First-principles data

- interstitial H near the interface of amorphous HfO2 on amorphous In3GaZn2O8, 0.1 Å into the amorphous HfO2 from interface 2, bonded to 1 O at charge +1, bonded to 1 Hf + 1 In at charge -1: HSE06 hybrid DFT (remark: one site in one model; shallow levels aren't counted) stable charge across the gap of amorphous In3GaZn2O8 1 e
- Ti_In near the a-Al2O3/a-In3GaZn2O8 interface, distance from interface 1 into the amorphous In3GaZn2O8: 2.3 Å: HSE06 hybrid DFT (remark: one site in one model; shallow levels aren't counted) stable charge across the gap of amorphous In3GaZn2O8 1 e